Simulation summary

We ran DFT (PBEsol) on hexagonal C1 N2 V1 W2 (P-6m2) and found that its D(E) averaged from about 0.2 eV below to about 0.2 eV above E_F is 0.333 states/eV per atom, its G_Hill is 267.6 GPa, its Hill Young's modulus E_H is 652.6 GPa, its second-order elastic constant C11 is 736.6 GPa, its second-order elastic constant C12 is 194.6 GPa and its second-order elastic constant C13 is 182.0 GPa.
When the (0001) surface of V2WMo2 (R-3m) (13.3 Å film) is calculated with HSE06 hybrid DFT, the calculated band-gap energy is 0.00 eV.
When a Cu atom occupying a Ni lattice site in O1-NiO2 (P-3m1) (1/9 substitution) is calculated with mBEEF, the total spin moment per cell is 1 μB and the maximum local spin moment is 0.534 μB.
When orthorhombic I1 O2 Pb1 Sb1 (Cmcm) is calculated with revTPSS (remark: doubtful), the directional harmonic mean hole mass ⟨1/m_h*⟩⁻¹ is 0.984 m_0.
We ran HSE06 hybrid DFT on a (110)-oriented tetragonal Ir1 Ni4 surface (I4/m) (11.9 Å thick) (remark: doubtful: it includes the strain energy of another functional's geometry) and found that its surface energy is 1.59 J/m^2.
We ran PBEsol+U on a neutral O self-interstitial in rhombohedral Ba2 O8 Sr1 V2 (R-3m) (supercell size: 26 atoms) and found that its total spin moment per cell is 2 μB and its maximum local spin moment is 1.120 μB.
We ran r2SCAN meta-GGA on a (11-20)-oriented hexagonal Cd2 Gd1 surface (P6/mmm) (4.9 Å thick) and found that its electron work function is 3.98 eV.
We ran MACE-MPA-0 (machine-learned potential) on a Ti atom occupying a Hf lattice site in tetragonal Hf2 Mg1 Ni9 (P4/mmm) (1/8 substitution) and found that its substitutional energy is 0.27 eV.
When a Pt atom occupying an Ir lattice site (next to 3 Co and 9 Ir) in monoclinic Co1 Ir3 (C2/m) (1/27 substitution) is calculated with DFT (PBEsol), the a-axis lattice constant is 4.640 Å, the cell parameter along the b axis is 2.678 Å, the unit-cell edge length c is 8.703 Å, the mean dopant–neighbour distance over the 12 closest atoms is 2.683 Å and the ΔV/V (per-atom volumes) is 0.215 %.
We ran DFT (PBEsol) on orthorhombic H1 Li2 P1 Sr1 (Cmcm) and found that its ρ is 2.812 g/cm^3, its mean nearest-neighbour distance is 2.194 Å, its a-axis lattice constant is 4.093 Å, its cell parameter along the b axis is 10.86 Å and its mean P–neighbor distance (6 nearest neighbors) is 2.508 Å.
When a (110)-oriented monoclinic Ag1 W6 surface (C2/m) (8.1 Å thick) is calculated with PET-OMat-S (machine-learned potential), the surface energy is 3.05 J/m^2.
We ran DFT (PBEsol) on tetragonal Co1 Pt1 Zr4 (P4/mcc) and found that its second-order elastic constant C33 is 220.5 GPa, its second-order elastic constant C44 is 34.07 GPa, its Poisson's ratio (Voigt–Reuss–Hill average) is 0.390, its longitudinal sound velocity v_l (polycrystalline) is 4.507 km s⁻¹, its polycrystalline transverse sound velocity is 1.915 km s⁻¹ and its Debye temperature from elastic wave velocities is 243.0 K.
Measurements on InAs0.4Sb0.6 (alloy, F-43m) find an optical gap of 0.1 eV (298 K, approximate composition of gap minimum; may be raised by Moss-Burstein shift, optical absorption). When In5As2Sb3 (C2/m) is calculated with HSE12s, the calculated band-gap energy is 0.00 eV.
We ran r2SCAN meta-GGA on orthorhombic Al6 Co5 Ir1 (Cmmm) and found that its a-axis lattice constant is 4.042 Å, its cell parameter along the b axis is 12.13 Å, its unit-cell edge length c is 5.719 Å, its ρ is 7.687 g/cm^3, its mean nearest-neighbour distance is 2.442 Å and its minimum nearest-neighbour distance is 2.429 Å.
We ran r2SCAN meta-GGA on Ge2TeS2 (Cc) and found that its a-axis lattice constant is 9.317 Å, its cell parameter along the b axis is 14.85 Å and its unit-cell edge length c is 6.810 Å.
We ran r2SCAN meta-GGA on a Ni atom occupying a Pt lattice site (site 1 of 4) in triclinic In3 Pt7 (P-1) (1/21 substitution) and found that its substitutional energy is 0.49 eV.
We ran MS0 on BaMgCdPAs (Cmc21) and found that its electron band mass is 0.41 m_0.
We ran r2SCAN+SOC on a (11-20)-oriented rhombohedral In3 La4 surface (R-3) (14.6 Å thick) and found that its D(E) averaged from about 0.2 eV below to about 0.2 eV above E_F is 0.843 states/eV per atom.
We ran r2SCAN meta-GGA on a neutral vacant Ti site in tetragonal Al1 N1 Ti1 (I-4m2) (30-atom supercell, elemental reference states) and found that its defect formation enthalpy ΔH_f is 1.93 eV.
When the (110) surface of RhPt (I41/amd) (6.8 Å film) is calculated with r2SCAN+SOC, the D(E) averaged from about 0.2 eV below to about 0.2 eV above E_F is 1.534 states/eV per atom.
We ran DFT (PBEsol) on Hf substituting for Ti in TiV (P4/nmm) (1 in 16) and found that its substitutional energy is 0.17 eV.
We ran DFT-LDA on a neutral Hf-on-Ga antisite in Hf2GaC (R3m) (28-atom cell) and found that its D(E) averaged from about 0.4 eV below to about 0.4 eV above E_F is 0.470 states/eV per atom.
When orthorhombic Co1 Ni5 Si6 (Pmm2) is calculated with r2SCAN-L, the D(E) averaged from about 0.4 eV below to about 0.4 eV above E_F is 0.282 states/eV per atom.
We ran DFT-LDA on a free-standing 2D crystal of monoclinic ordered Sn0.5Ge0.5Se (P21/c) (2-layer) and found that its calculated direct band gap is 1.185 eV.